Computed values

Task: estimate the PET-OMat-S+D3(BJ) (machine-learned potential) result for C3S8 (P-1) (at 4.5 GPa).
Answer: lowest zone-center optical phonon frequency (negative if imaginary) 56.64 1/cm

Task: estimate the HSE06 result for HfBaSb₂O₈ (C2/m, #12) (under biaxial strain of +1.5% in the (001) plane).
Answer: longest Hf bond length in the first coordination shell 2.092 angstrom and strain perpendicular to the (001) plane -0.841 %

Q: What does optPBE-vdW give for Ga₄Al₂As₃Bi₃ (P3m1, #156) (applied [112̄0]–[0001] shear of +1.8%)?
A: The strain energy per atom is 0.656 meV/atom and the shear stress σs is 0.409 GPa.

Q: What does LDA give for tantalum(IV) selenide (P4₂/mnm, #136)?
A: The density of states within about 0.2 eV of the Fermi energy is 0.511 states/eV per atom.

Q: What does PBEsol give for Ti₂Ta (Fd3̄m, #227)?
A: The magnetic moment is 0.49 μB per atom.

Q: What does PBEsol give for In₂Rh₄HfSi (P4/mmm, #123) ((001) biaxial strain, ε∥ = +2%, ε⊥ = 0)?
A: The density of states within about 0.2 eV of the Fermi energy is 0.549 states/eV per atom, the strain energy per atom is 15.12 meV/atom and the ⟨σ∥⟩ (tension positive) is 7.515 GPa.

Q: What does PBEsol give for GaIr₄Mn₃ (Pmmm, #47) ((001) biaxial strain, ε∥ = -2.4%, ε⊥ = 0) (remark: doubtful)?
A: The magnetic moment is 0.42 μB per atom.

Q: What does PBEsol give for IrLiRbCl₆ (P312, #149)?
A: The calculated Eg is 0.00 eV.